Simulation summary

Calculations on Ti2Rh5Al (Pbam) with DFT (r2SCAN) yield a small-sphere absorption in water over the 400–700 nm range of 6.7 μm²/μm³ and a small-sphere absorption in water over the 700–1350 nm range of 3.4 μm²/μm³.
With DFT (r2SCAN), we obtain for HfPd8In2 (C2/m) a small-sphere absorption in water over the 400–700 nm range of 15 μm²/μm³ and a small-sphere absorption in water over the 700–1350 nm range of 5.4 μm²/μm³.
Calculations on Y$_{3}$Ga$_{4}$Al$_{2}$ (C2/m) with DFT (r2SCAN) yield a small-sphere absorption in water over the 400–700 nm range of 13 μm²/μm³ and a small-sphere absorption in water over the 700–1350 nm range of 7.0 μm²/μm³.
Calculations on BaIr (P63/mmc) with r2SCAN+rVV10 yield a small-sphere absorption in water over the 400–700 nm range of 15 μm²/μm³ and a small-sphere absorption in water over the 700–1350 nm range of 6.2 μm²/μm³.
Calculations on Sr$_{2}$PdRhN$_{2}$ (Pmmm) with DFT (r2SCAN) yield a small-sphere absorption in water over the 400–700 nm range of 27 μm²/μm³ and a small-sphere absorption in water over the 700–1350 nm range of 8.4 μm²/μm³.
Calculations on Ca4Al2Sn5 (P2/m) with DFT (r2SCAN) yield a small-sphere absorption in water over the 400–700 nm range of 13 μm²/μm³ and a small-sphere absorption in water over the 700–1350 nm range of 6.7 μm²/μm³.
With DFT (r2SCAN), we obtain for Ba3Zn4Al2 (C2/m) a small-sphere absorption in water over the 400–700 nm range of 20 μm²/μm³ and a small-sphere absorption in water over the 700–1350 nm range of 5.9 μm²/μm³.
With DFT (r2SCAN), we obtain for TiNi$_{5}$Sb (P4/mmm) a small-sphere absorption in water over the 400–700 nm range of 12 μm²/μm³ and a small-sphere absorption in water over the 700–1350 nm range of 2.4 μm²/μm³.